* (010)-oriented InAlBP₃ surface (Imm2, No. 44), 9.2 Å film: PBEsol mean distance to the nearest neighbour 2.203 Å, distance between the film's outermost nuclei 8.099 Å, shortest distance between two atoms 1.936 Å
* (110)-oriented Sc₆N₅ surface (C2/m, No. 12), 4.5 Å film: r2SCAN mean distance to the nearest neighbour 2.053 Å, distance between the film's outermost nuclei 3.677 Å, shortest distance between two atoms 1.994 Å
* (110)-oriented CuGe₃As₄ surface (Pmn2₁, No. 31), 10.4 Å film: r2SCAN mean distance to the nearest neighbour 2.403 Å, distance between the film's outermost nuclei 10.04 Å, shortest distance between two atoms 2.329 Å
* In2BPAs2 (Imm2), (010) surface, 7.8 Å film: r2SCAN mean distance to the nearest neighbour 2.337 Å, distance between the film's outermost nuclei 6.517 Å, shortest distance between two atoms 2.039 Å